{"formula": "ZrO2 (polar orthorhombic Pca2₁) doped with Al on 6.25% of the cation sublattice and charge-balanced by vacancies on 1.56% of O sites", "case": "(001)-oriented film, ε = +1% (biaxial), one Zr30Al2O63 special quasirandom structure, monodomain, x1 along the long cell axis, x3 along P referenced to fluorite", "xc": "r2SCAN+rVV10", "remark": "not checked against measurements", "elastic constant C11 [GPa]": 277, "elastic constant C22 [GPa]": 369, "elastic constant C33 [GPa]": 376, "elastic constant C23 [GPa]": 126, "elastic constant C13 [GPa]": 91, "elastic constant C12 [GPa]": 101}
{"formula": "Hf0.5Zr0.5O2 (polar orthorhombic Pca2₁) doped with Mg on 6.25% of the cation sublattice and charge-balanced by vacancies on 3.12% of O sites", "case": "(001)-oriented film, ε = -2% (biaxial), one Hf15Zr15Mg2O62 special quasirandom structure, monodomain, x1 along the long cell axis, x3 along P referenced to fluorite", "xc": "DFT (LDA)", "remark": "not checked against measurements", "elastic constant C11 [GPa]": 380, "elastic constant C22 [GPa]": 409, "elastic constant C33 [GPa]": 423, "elastic constant C23 [GPa]": 162, "elastic constant C13 [GPa]": 122, "elastic constant C12 [GPa]": 201}
{"formula": "GaN (wurtzite), Ca content 16.7% and Si content 16.7% of cation sites", "case": "unstressed single-domain crystal, disorder represented by a single Ga32Ca8Si8N48 quasirandom cell", "xc": "DFT (r2SCAN)", "remark": "not checked against measurements", "elastic constant C11 [GPa]": 279, "elastic constant C12 [GPa]": 120, "elastic constant C13 [GPa]": 96, "elastic constant C33 [GPa]": 282, "elastic constant C44 [GPa]": 77}
{"formula": "Hf0.5Zr0.5O2 (polar orthorhombic Pca2₁) doped with Sc on 6.25% of the cation sublattice and charge-balanced by vacancies on 1.56% of O sites", "case": "(001)-oriented film, ε = +2% (biaxial), one Hf15Zr15Sc2O63 special quasirandom structure, monodomain, x1 along the long cell axis, x3 along P referenced to fluorite", "xc": "DFT (r2SCAN)", "remark": "not checked against measurements", "elastic constant C11 [GPa]": 225, "elastic constant C22 [GPa]": 358, "elastic constant C33 [GPa]": 356, "elastic constant C23 [GPa]": 107, "elastic constant C13 [GPa]": 63, "elastic constant C12 [GPa]": 65}
{"formula": "wurtzite-structure GaN with 33.3% of its cation sites occupied by Er", "case": "unstressed single-domain crystal, disorder represented by a single Ga32Er16N48 quasirandom cell", "xc": "hybrid DFT (HSE06)", "remark": "not checked against measurements", "elastic constant C11 [GPa]": 248, "elastic constant C12 [GPa]": 126, "elastic constant C13 [GPa]": 116, "elastic constant C33 [GPa]": 220, "elastic constant C44 [GPa]": 69}
{"formula": "wurtzite-type ZnO", "case": "monodomain (0001) layer at a biaxial strain of +2%", "xc": "DFT (LDA)", "remark": "not checked against measurements", "elastic constant C11 [GPa]": 216, "elastic constant C12 [GPa]": 128, "elastic constant C13 [GPa]": 114, "elastic constant C33 [GPa]": 197, "elastic constant C44 [GPa]": 42}
{"formula": "wurtzite GaN with Y on 8.33% of the cation sites", "case": "(0001) film at 0% biaxial strain, one quasi-random Ga44Y4N48 cell, single domain", "xc": "DFT (LDA)", "remark": "not checked against measurements", "elastic constant C11 [GPa]": 324, "elastic constant C12 [GPa]": 139, "elastic constant C13 [GPa]": 113, "elastic constant C33 [GPa]": 334, "elastic constant C44 [GPa]": 85}
{"formula": "wurtzite-structure GaN with 8.33% of its cation sites occupied by Gd", "case": "(0001) film, +3% biaxial strain, one Ga44Gd4N48 SQS, single-domain", "xc": "DFT (LDA)", "remark": "not checked against measurements", "elastic constant C11 [GPa]": 279, "elastic constant C12 [GPa]": 98, "elastic constant C13 [GPa]": 96, "elastic constant C33 [GPa]": 294, "elastic constant C44 [GPa]": 91}
{"formula": "polar orthorhombic (Pca21) Hf0.25Zr0.75O2 with Ba on 6.25% of the cation sites and compensating vacancies on 3.12% of the O sites", "case": "stress-free, one quasi-random Zr23Hf7Ba2O62 cell, single domain, axis 1 the long one and 3 along the polarization as counted from fluorite", "xc": "DFT (LDA)", "remark": "not checked against measurements", "elastic constant C11 [GPa]": 364, "elastic constant C22 [GPa]": 321, "elastic constant C33 [GPa]": 326, "elastic constant C23 [GPa]": 106, "elastic constant C13 [GPa]": 116, "elastic constant C12 [GPa]": 141}
{"formula": "wurtzite GaN with Zn on 25% of the cation sites and Zr on 25% of the cation sites", "case": "stress-free, one quasi-random Ga24Zn12Zr12N48 cell, single domain", "xc": "r2SCAN+rVV10", "remark": "not checked against measurements", "elastic constant C11 [GPa]": 264, "elastic constant C12 [GPa]": 137, "elastic constant C13 [GPa]": 121, "elastic constant C33 [GPa]": 203, "elastic constant C44 [GPa]": 70}
{"formula": "wurtzite-structure Ga0.75Sc0.25N with 16.7% of its cation sites occupied by B", "case": "unstressed single-domain crystal, disorder represented by a single Ga28Sc12B8N48 quasirandom cell", "xc": "DFT-PBEsol", "remark": "not checked against measurements", "elastic constant C11 [GPa]": 292, "elastic constant C12 [GPa]": 141, "elastic constant C13 [GPa]": 122, "elastic constant C33 [GPa]": 261, "elastic constant C44 [GPa]": 79}
{"formula": "O-deficient orthorhombic Pca2_1 HfO2 with uncompensated vacancies on 1.56% of the O sites", "case": "(001) film, ε_biaxial = -2%, Hf32O63 per cell, monodomain, long axis ∥ x_1, P (vs. fluorite) along +x_3", "xc": "DFT (r2SCAN)", "remark": "not checked against measurements", "elastic constant C11 [GPa]": 465, "elastic constant C22 [GPa]": 422, "elastic constant C33 [GPa]": 430, "elastic constant C23 [GPa]": 152, "elastic constant C13 [GPa]": 141, "elastic constant C12 [GPa]": 200}
{"formula": "wurtzite AlN with Mg on 25% of the cation sites and Hf on 25% of the cation sites", "case": "stress-free, one quasi-random Al24Mg12Hf12N48 cell, single domain", "xc": "DFT (LDA)", "remark": "not checked against measurements", "elastic constant C11 [GPa]": 273, "elastic constant C12 [GPa]": 146, "elastic constant C13 [GPa]": 136, "elastic constant C33 [GPa]": 138, "elastic constant C44 [GPa]": 99}
{"formula": "ZrO2 (polar orthorhombic Pca2₁) doped with Ca on 3.12% of the cation sublattice and charge-balanced by vacancies on 1.56% of O sites", "case": "(111)-oriented film, ε = +3% (biaxial), one Zr31CaO63 special quasirandom structure, monodomain, x1 along the long cell axis, x3 along P referenced to fluorite", "xc": "DFT-PBEsol", "remark": "not checked against measurements", "elastic constant C11 [GPa]": 230, "elastic constant C22 [GPa]": 341, "elastic constant C33 [GPa]": 349, "elastic constant C23 [GPa]": 106, "elastic constant C13 [GPa]": 64, "elastic constant C12 [GPa]": 83}
{"formula": "wurtzite GaN with Ca on 8.33% of the cation sites and Si on 8.33% of the cation sites", "case": "(0001) film at +2% biaxial strain, one quasi-random Ga40Ca4Si4N48 cell, single domain", "xc": "r2SCAN+rVV10", "remark": "not checked against measurements", "elastic constant C11 [GPa]": 288, "elastic constant C12 [GPa]": 102, "elastic constant C13 [GPa]": 98, "elastic constant C33 [GPa]": 307, "elastic constant C44 [GPa]": 88}
{"formula": "ZrO2 (polar orthorhombic Pca2₁) doped with Ga on 12.5% of the cation sublattice and charge-balanced by vacancies on 3.12% of O sites", "case": "(111)-oriented film, ε = +2% (biaxial), one Zr28Ga4O62 special quasirandom structure, monodomain, x1 along the long cell axis, x3 along P referenced to fluorite", "xc": "DFT (r2SCAN)", "remark": "not checked against measurements; the polar phase is strongly distorted", "elastic constant C11 [GPa]": 240, "elastic constant C22 [GPa]": 338, "elastic constant C33 [GPa]": 344, "elastic constant C23 [GPa]": 116, "elastic constant C13 [GPa]": 65, "elastic constant C12 [GPa]": 90}